DFT results

compound; space group; case; theory; remark; result
In2B2N3P; P3m1, #156; -; PET-MAD-S 1.6 (machine-learned potential); doubtful: it includes the strain energy of another functional's geometry; energy of formation 0.30 eV/atom
Al2PAs; P3m1, #156; -2% biaxial strain in the (0001) plane; r²SCAN; -; volume 21.0 Å³/atom